Computed values

With DFT-r2SCAN, we obtain for Ba2RhPt3Ga4 (P-4m2) an elastic constant C11 of 136 GPa, an elastic constant C12 of 76.8 GPa, an elastic constant C13 of 73.1 GPa, an elastic constant C33 of 109 GPa, an elastic constant C44 of 42.1 GPa and an elastic constant C66 of 27.8 GPa.

With DFT-r2SCAN, we obtain for orthorhombic RuNbP (Pnma) an elastic constant C11 of 405 GPa, an elastic constant C12 of 209 GPa, an elastic constant C13 of 166 GPa, an elastic constant C22 of 388 GPa, an elastic constant C23 of 194 GPa and an elastic constant C33 of 480 GPa.

With r²SCAN+U, we obtain for monoclinic V₃CrO₈ (Cm) an elastic constant C11 of 300 GPa, an elastic constant C12 of 107 GPa, an elastic constant C13 of 96.6 GPa, an elastic constant C22 of 355 GPa, an elastic constant C23 of 97.3 GPa and an elastic constant C33 of 304 GPa.

With DFT-r2SCAN, we obtain for monoclinic InCu₂F₈ (C2/m) an elastic constant C46 of 7.4 GPa.

With r²SCAN+U, we obtain for kotoite-type trinickel diborate an elastic constant C44 of 59.0 GPa, an elastic constant C55 of 88.3 GPa and an elastic constant C66 of 81.8 GPa.

With DFT-r2SCAN, we obtain for monoclinic Al₃Rh₂La₂ (C2/m) an elastic constant C46 of -1.3 GPa.

With r²SCAN+U, we obtain for monoclinic Fe₂V₄O₁₃ (iron tetrapolyvanadate) (P2₁/c) an elastic constant C46 of 7.5 GPa.

With DFT-r2SCAN, we obtain for Y3Al2Ge2 (Immm) an elastic constant C11 of 178 GPa, an elastic constant C12 of 55.6 GPa, an elastic constant C13 of 36.1 GPa, an elastic constant C22 of 116 GPa, an elastic constant C23 of 37.2 GPa and an elastic constant C33 of 179 GPa.